A 2D form of MoW$_{2}$S$_{3}$Se$_{3}$ in Cm (2 layers) was studied in PBE+D3(BJ) (remark: doubtful), where its electron affinity equals 4.0 eV.

Within WC, NbLaBa$_{2}$O$_{6}$(010) surface in C2/m (9.1 Å film) is found to have an electron affinity of 2.5 eV.

ordered Sc$_{0.75}$In$_{0.25}$N(110) surface in P4/mmm (4.5 Å film) was studied in DFT (PBEsol), where its electron affinity equals 2.7 eV.

CuPt-ordered In$_{0.5}$Ga$_{0.5}$As(11$\bar{2}$0) surface (8.3 Å film) was studied in HSEsol, where its electron affinity equals 3.7 eV.

Within HSE06@PBE, the (001) surface of AgReO4 in I41/a (5.7 Å film) is found to have an electron affinity of 4.7 eV.

GaAl$_{2}$Li$_{3}$O$_{6}$(010) surface in C2/m (4.3 Å film) was studied in DFT (r2SCAN), where its electron affinity equals 2.6 eV.

Within DFT (PBE), the (100) surface of TiSiO4 in Pmn21 (8.5 Å film) is found to have an electron affinity of 4.0 eV.

SnCdSb$_{2}$(11$\bar{2}$0) surface in R3m (4.7 Å film) was studied in DFT (PBE), where its electron affinity equals 4.2 eV.